Simulation summary

transition-state theory on ωB97M-V//r²SCAN+rVV10 with a CCSD(T) cluster correction predicts that the reaction O-SiMe2(NMe2)* + MeOH → O-SiMe2(OMe)* + HNMe2 (co-reactant's ligand exchange; following O-H* + SiMe2(NMe2)2 → O-SiMe2(NMe2)* + HNMe2; the grafted Si is bonded to one O of the surface) on α-cristobalite SiO2(101) with 4.9 single silanols per nm² (1.63 nm² cell) (remark: r2SCAN+rVV10 missed its lab check on barriers; a higher saddle may lie on the way) has a log10 k (s⁻¹) for barrier crossing from the adsorbed state, 100 °C of -2.8, a log10 k (s⁻¹) for barrier crossing from the adsorbed state, 200 °C of 0.5, a log10 k (s⁻¹) for barrier crossing from the adsorbed state, 300 °C of 2.6 and a log10 k (s⁻¹) for barrier crossing from the adsorbed state, 400 °C of 4.1.
transition-state theory on HSE06-D3(BJ)//r²SCAN+rVV10 gives the reaction SiHCl3(g) → SiHCl2* + Cl* (dissociative adsorption) at the two atoms of one dimer (bare Ge and bare Ge) on H-terminated Si$_{0.5}$Ge$_{0.5}$(001)-(2×1) apart from the reaction site, pseudomorphically strained to Si (−2.0%) (surface supercell of 2.36 nm²) (remark: r2SCAN+rVV10 missed its lab check on barriers; one random arrangement of the alloy) a log10 k (s⁻¹) for barrier crossing from the adsorbed state, 800 °C of 9.3 and a log10 k (s⁻¹) for barrier crossing from the adsorbed state, 1000 °C of 9.7.